Crystal  Symmetry  System  Method  Remark  Result
Nd₁₈BaTe₂₁  P6̄2m  -  r2SCAN+rVV10  -  density 6.51 g/cm³; energy above competing phases 32 meV/atom; states at Fermi level 0.51 per eV per atom
Ru₂ThLa  I4̄m2  -  DFT-r2SCAN  -  energy of formation -0.31 eV per atom
K2PbSnBr2Cl4  P1  (112) surface  r2SCAN+rVV10  -  surface energy 0.23 J/m²
HfMgGd₂O₆  Ibca  -  r2SCAN, with HSE06's ε∞  -  static permittivity 16.4
CoLuSi  Pnma  (101)-oriented surface  RPBE  -  adsorption energy of N by RPBE -0.87 eV
FeNaKRbF₆  F4̄3m  -  r2SCAN+U  -  net moment 0.00 μB per atom
LiBC  P63/mmc  -  r2SCAN+rVV10  -  net moment 0.00 μB per atom
NaB₃N  P3̄m1  -  DFT-r2SCAN  -  volume 9.2 Å³ per atom
GaCuLa₄As₂F₂  P6₃/mmc  -  DFT-r2SCAN  -  density 6.13 g/cm³; cohesive energy 5.06 eV/atom; states at Fermi level 0.358 per eV per atom
AlBiO₃  Pmc2₁  (010)-oriented surface  DFT-r2SCAN  -  surface energy 0.85 J/m²
Zr₂Si₃Te  Cmcm  -  DFT-r2SCAN  -  bulk modulus 56 GPa
Zn14InGa3O20  P21/m  -  DFT-r2SCAN  -  shear modulus 47 GPa; Young's modulus 128 GPa
Hf₃Zn₈Mg₂₄Li₄O₄₀  P1  vacant O site  the study of a defect in DD-RSH-CAM (with r2SCAN's lattice and size correction)  -  defect's deepest level by DD-RSH-CAM, from the nearer band edge 3.02 eV; anion vacancy's donor level below the conduction-band bottom, by DD-RSH-CAM 2.80 eV
cadmium chloride  P3̄m1  -  r2SCAN+rVV10  -  electrons' distance to the next band at their edge 2.68 eV; holes' least distance to the next band, among the states near their edge 0.00 eV; hole mass in the lightest direction 1.97 mₑ; hole mass in the heaviest direction 2.56 mₑ; distance from the holes' edge to the other spin's 0.00 eV; holes' distance to the next band at their edge 0.00 eV
Be₂Hg₁₆GdLiSe₂₀  P1  (010)-oriented surface  r2SCAN+rVV10  perhaps lowered by a distortion  surface energy 0.40 J/m²
Be₁₁CaSe₁₂  P3̄1m  -  r2SCANh  -  net moment 0.00 μB per atom